Simulation summary

1. Si(110) surface with all other sites capped by H, band of the bend of SiH bonded to Ge and two Si (2 modes per cell) at the reacting site before the step SiH4(g) → SiH3* + H* (at two bonded surface atoms (bare Ge and bare Ge)), computational cell 1.3 nm² in area: r2SCAN+rVV10 (remark: not checked against measurements; this method's intensities are noisy on Si and Ge, and weak ones by twofold or more) infrared intensity per cell for polarization perpendicular to the surface 1.6 km/mol
2. α-cristobalite SiO2(101) with a single-silanol density of 4.9 nm⁻², band of the antisymmetric C-H stretch of CH3 bonded to N (the lower in wavenumber of 2 such; 2 modes per cell) at the reacting site after the step O-H* + SiMe2(NMe2)2 → O-SiMe2(NMe2)* + HNMe2, computational cell 1.6 nm² in area: GGA-PBEsol (remark: not checked against measurements; the product may have lower forms; rough, from few k-points) infrared band strength per cell, summed over the two in-plane axes 35 km/mol